Computed values

r²SCAN run on Sr2PtZn3 in Fmmm finished: width of the hyperbolic range of photon energy = 0.00 eV, chroma C* = 11, lightness L* = 83, redness a* = -5, yellowness b* = 9, least plasma energy over polarisations = 3.37 eV
r²SCAN run on Mg3TiNi2 in Fd-3m finished: width of the hyperbolic range of photon energy = 0.00 eV, chroma C* = 5, lightness L* = 82.5, redness a* = -3, yellowness b* = -3, least plasma energy over polarisations = 2.67 eV
r²SCAN run on Y3Se4 in R3m finished: width of the hyperbolic range of photon energy = 0.65 eV, chroma C* = 7, lightness L* = 53, redness a* = -5, yellowness b* = -5, least plasma energy over polarisations = 0.17 eV
r²SCAN run on HfCoGe in Pnma finished: width of the hyperbolic range of photon energy = 0.00 eV, chroma C* = 5, lightness L* = 75, redness a* = -1, yellowness b* = 5, least plasma energy over polarisations = 1.68 eV
r2SCAN+rVV10 run on CuAsTe in Pnma finished: width of the hyperbolic range of photon energy = 0.00 eV, chroma C* = 1, lightness L* = 69.4, redness a* = 1, yellowness b* = 0.0, least plasma energy over polarisations = 1.76 eV
r²SCAN run on Hf2Zn in I4/mmm finished: width of the hyperbolic range of photon energy = 0.00 eV, chroma C* = 3, lightness L* = 77, redness a* = 0.00, yellowness b* = -3, least plasma energy over polarisations = 3.30 eV
r²SCAN run on Ag2HgGeO4 in Fmm2 finished: width of the hyperbolic range of photon energy = 0.00 eV, chroma C* = 1, lightness L* = 45, redness a* = 1, yellowness b* = -1, share of sunlight that a flat surface absorbs = 84 %
r²SCAN run on DyAgSi in P-62m finished: width of the hyperbolic range of photon energy = 0.00 eV, chroma C* = 2, lightness L* = 73.8, redness a* = 0.00, yellowness b* = -2, share of sunlight that a flat surface absorbs = 51 %
r²SCAN run on Hf6FeGa2 in P-62m finished: width of the hyperbolic range of photon energy = 0.00 eV, chroma C* = 2, lightness L* = 75, redness a* = -1, yellowness b* = -1, least plasma energy over polarisations = 1.58 eV
r²SCAN run on Y2Zr3Si4 in P41212 finished: width of the hyperbolic range of photon energy = 0.00 eV, chroma C* = 2, lightness L* = 73, redness a* = 0.00, yellowness b* = 2, least plasma energy over polarisations = 1.51 eV
r²SCAN run on Mo9NiSi6 in I-42m finished: width of the hyperbolic range of photon energy = 0.00 eV, chroma C* = 5, lightness L* = 80.3, redness a* = 2, yellowness b* = 5, least plasma energy over polarisations = 1.99 eV
r²SCAN run on LaMgGeSi in I41/amd finished: width of the hyperbolic range of photon energy = 0.00 eV, chroma C* = 1, lightness L* = 76, redness a* = 1, yellowness b* = 0.0, least plasma energy over polarisations = 2.18 eV
r²SCAN run on Ca3Ni2Sn7 in Cmmm finished: width of the hyperbolic range of photon energy = 0.00 eV, chroma C* = 7, lightness L* = 76.3, redness a* = 4, yellowness b* = -5, least plasma energy over polarisations = 2.88 eV
r²SCAN run on Y12Co6Bi in Im-3 finished: width of the hyperbolic range of photon energy = 0.00 eV, chroma C* = 2, lightness L* = 77, redness a* = 0.00, yellowness b* = -2, least plasma energy over polarisations = 1.17 eV
r²SCAN run on Bi10Te3 in R-3m finished: width of the hyperbolic range of photon energy = 0.00 eV, chroma C* = 5, lightness L* = 87, redness a* = -3, yellowness b* = -4, share of sunlight that a flat surface absorbs = 35 %
r²SCAN run on Zr2TiC3 in P-3m1 finished: width of the hyperbolic range of photon energy = 0.00 eV, chroma C* = 4, lightness L* = 72.2, redness a* = 1, yellowness b* = 3, least plasma energy over polarisations = 3.41 eV
r²SCAN run on Pd13Te3 in Fd-3m finished: width of the hyperbolic range of photon energy = 0.00 eV, chroma C* = 8, lightness L* = 78, redness a* = 3, yellowness b* = 8, least plasma energy over polarisations = 3.68 eV
r²SCAN run on L21 Fe2TiAl finished: width of the hyperbolic range of photon energy = 0.00 eV, chroma C* = 3, lightness L* = 79, redness a* = -2, yellowness b* = -1, least plasma energy over polarisations = 2.98 eV
r2SCAN+rVV10 run on Th4AlGe in I422 finished: width of the hyperbolic range of photon energy = 0.00 eV, chroma C* = 2, lightness L* = 86, redness a* = 0.00, yellowness b* = -1, least plasma energy over polarisations = 3.64 eV
r²SCAN run on CaRhBi2 in P4/nmm finished: width of the hyperbolic range of photon energy = 0.52 eV, chroma C* = 16, lightness L* = 83, redness a* = -3, yellowness b* = 16, least plasma energy over polarisations = 1.63 eV
r²SCAN run on Sc3Co2Ga9 in Immm finished: width of the hyperbolic range of photon energy = 0.00 eV, chroma C* = 3, lightness L* = 79, redness a* = 1, yellowness b* = 3, least plasma energy over polarisations = 1.47 eV
r2SCAN+rVV10 run on Zr4TaC4 in I4/m finished: width of the hyperbolic range of photon energy = 0.00 eV, chroma C* = 6, lightness L* = 73, redness a* = 0.00, yellowness b* = 6, least plasma energy over polarisations = 3.56 eV
r²SCAN run on Nb2B3 in Cmcm finished: width of the hyperbolic range of photon energy = 0.00 eV, chroma C* = 3, lightness L* = 78.5, redness a* = 0.00, yellowness b* = 3, least plasma energy over polarisations = 4.81 eV
r²SCAN run on cubic antiperovskite Ca3AuN finished: width of the hyperbolic range of photon energy = 0.00 eV, chroma C* = 29, lightness L* = 45, redness a* = 15, yellowness b* = -25, least plasma energy over polarisations = 3.50 eV
r²SCAN run on Hf6Cu7Zn16 in Fm-3m finished: width of the hyperbolic range of photon energy = 0.00 eV, chroma C* = 1, lightness L* = 80, redness a* = 1, yellowness b* = 0.0, least plasma energy over polarisations = 2.56 eV
r²SCAN run on U2Co3Ge in P63/mmc finished: width of the hyperbolic range of photon energy = 0.00 eV, chroma C* = 3, lightness L* = 82, redness a* = 1, yellowness b* = 3, least plasma energy over polarisations = 2.09 eV
r2SCAN+rVV10 run on PbHgS in Cmme finished: width of the hyperbolic range of photon energy = 0.00 eV, chroma C* = 5, lightness L* = 70.3, redness a* = 4, yellowness b* = -3, least plasma energy over polarisations = 2.35 eV
r²SCAN run on ordered HgSn0.5Si0.5As2 in I-4 finished: width of the hyperbolic range of photon energy = 0.00 eV, chroma C* = 5, lightness L* = 70, redness a* = 5, yellowness b* = -1, share of sunlight that a flat surface absorbs = 57 %
r2SCAN+rVV10 run on La3MgO in Pm-3m finished: width of the hyperbolic range of photon energy = 0.00 eV, chroma C* = 6, lightness L* = 85.6, redness a* = -2, yellowness b* = 5, least plasma energy over polarisations = 4.47 eV
r²SCAN run on CuAu-ordered In0.5Ga0.5Sb finished: width of the hyperbolic range of photon energy = 0.00 eV, chroma C* = 2, lightness L* = 70, redness a* = 1, yellowness b* = 1, share of sunlight that a flat surface absorbs = 59 %
r²SCAN run on Sc3Te4 in R3m finished: width of the hyperbolic range of photon energy = 0.24 eV, chroma C* = 5, lightness L* = 68, redness a* = -4, yellowness b* = -2, least plasma energy over polarisations = 0.20 eV
r2SCAN+rVV10 run on Ba2Sn2Bi in Cmmm finished: width of the hyperbolic range of photon energy = 0.00 eV, chroma C* = 4, lightness L* = 72, redness a* = 3, yellowness b* = -2, least plasma energy over polarisations = 2.48 eV